Within LAK on r2SCAN geometries, a Ga atom (bonded to 4 O; 3.91 Å from the defect) at an O vacancy (charge +2; the missing O was bonded to 2 In and 1 Ga; nearest metals In at 2.1 Å, In at 2.5 Å, Ga at 2.6 Å, Ga at 3.2 Å and Zn at 3.6 Å) in amorphous InGaZnO4 of low density (5.53 g/cm³) (remark: such values missed their lab check; a learned potential made the glass; includes a lasting rearrangement of the glass) is found to have a ⁷¹Ga quadrupole coupling constant (C_Q) of -24.5 MHz.